Calculated properties

Formula, Case, Functional, Remark, Result
adsorbate-free Rh(111), "surface Rh atom (bonded to 9 Rh, and to Al of the adsorbate; level with the adsorbate-free surface's top heavy atom) beside reacted AlHMe2 (split into C2H6Al (on Rh) and H (on Rh)), coverage 1.01 per nm²", r2SCAN on r2SCAN+rVV10 geometries, other products may be lower, "Bader effective charge of rhodium in the ground state -0.46 e; Bader charge on Rh in the core-hole state, including the charge of the hole -0.49 e"
P21/c monoclinic phase of Hf₀.₅Zr₀.₅O₂ with Ni dopants at 9.38% of cation sites and charge-neutralizing O vacancies at 4.69% of sites, "stress-free, one quasi-random Zr15Hf14Ni3O61 cell", DFT-HSE06, not checked against measurements, pseudocubic short-axis length 5.147 Å; intermediate pseudocubic lattice constant 5.159 Å; length of the longest pseudocubic cell edge 5.308 Å
amorphous ternary oxide containing indium and gallium in a mole ratio of 1 to 1, "In atom (with a share of the trapped electrons; neighbours O at 2.11, 2.17, 2.17, 2.37 and 2.41 Å; nearest metal In at 2.70 Å; 3.04 Å from the defect) at interstitial H (charge -1; as a hydroxyl; nearest metals In at 2.6 Å, In at 2.7 Å, Ga at 2.8 Å, In at 2.8 Å and In at 3.0 Å)", r2SCAN ΔSCF, "not checked against measurements; a learned potential made the glass; the structure isn't a minimum in HSE06; metals trap two of the electrons, and in HSE06 such forms are almost never as stable as charge +1; includes a lasting rearrangement of the glass; without the cell's charged background, about 0.2 eV higher per unit of positive charge", indium 3d core-level binding energy minus its mean value in the film without defects -0.64 eV
ligand redistribution WOF₄(g) + AlCl₃(g) → WOClF₃(g) + AlCl₂F(g), -, r2SCAN-D4//ωB97X-D3(BJ), not checked against measurements, 298 K reaction enthalpy 2.2 kJ/mol